{"formula": "S on O's site near the interface of amorphous HfO2 on monolayer MoS2", "case": "0.9 Å into the amorphous HfO2 from interface 2, at a site bonded to 3 Hf", "xc": "r2SCAN+rVV10", "remark": "one site in one model; a metastable level in HSE06; includes a wider rearrangement of the stack; not converged with the cell's size; an unsure charge correction; the same calculation in HSE06 missed its lab check", "CTL (+6/+4) referenced to the VBM of single-layer MoS2 [eV]": 1.65}
{"formula": "Mo_Si substitutional defect near the interface of amorphous SiO2 on 1L MoS2", "case": "3.1 Å into the amorphous SiO2 from interface 2, at a site bonded to 4 O", "xc": "r2SCAN+rVV10", "remark": "one site in one model; includes a wider rearrangement of the stack; the same calculation in HSE06 missed its lab check", "CTL (+1/0) referenced to the VBM of single-layer MoS2 [eV]": 0.35}
{"formula": "S vacancy with added Cl near the interface of amorphous Al2O3 on monolayer MoS2", "case": "1.5 Å into the monolayer MoS2 from interface 1", "xc": "TASK", "remark": "one site in one model; one charge is only metastable; a broken-symmetry spin state; the same calculation in HSE06 missed its lab check", "CTL (-1/-2) referenced to the VBM of single-layer MoS2 [eV]": 2.18}